{"formula": "LiPt4CuZnAl", "sg": "No. 123", "xc": "RPBE", "remark": "−0.29 eV on another face", "hydrogen adsorption energy calculated with the RPBE functional [eV]": -0.53}
{"formula": "Ba4NiO5", "sg": "Immm", "case": "(001) surface", "xc": "RPBE", "hydrogen adsorption energy calculated with the RPBE functional [eV]": -0.13}
{"formula": "PdPbSi (1 1 0) surface", "sg": "No. 198", "xc": "RPBE", "hydrogen adsorption energy calculated with the RPBE functional [eV]": -0.15}
{"formula": "Ni3GaSb (11-20) surface", "sg": "No. 187", "xc": "RPBE", "hydrogen adsorption energy calculated with the RPBE functional [eV]": -0.44}
{"formula": "Li4CoNi2CuSn4 (1 0 -2) surface", "sg": "No. 11", "xc": "RPBE", "hydrogen adsorption energy calculated with the RPBE functional [eV]": -0.61}
{"formula": "NiPt (0001) surface", "sg": "No. 166", "xc": "RPBE", "hydrogen adsorption energy calculated with the RPBE functional [eV]": -0.53, "DFT-RPBE OH adsorption energy [eV]": -0.45, "RPBE adsorption energy of H relative to that of OH [eV]": -0.08}
{"formula": "Mg2FeTi3N6 (1 0 0) surface", "sg": "No. 12", "case": "slab: large", "xc": "RPBE", "hydrogen adsorption energy calculated with the RPBE functional [eV]": -0.51, "DFT-RPBE OH adsorption energy [eV]": -0.01, "RPBE adsorption energy of H relative to that of OH [eV]": -0.49}
{"formula": "Ni13Pt11 (0001) surface", "sg": "No. 164", "xc": "RPBE", "hydrogen adsorption energy calculated with the RPBE functional [eV]": -0.51, "DFT-RPBE OH adsorption energy [eV]": -0.08, "RPBE adsorption energy of H relative to that of OH [eV]": -0.43}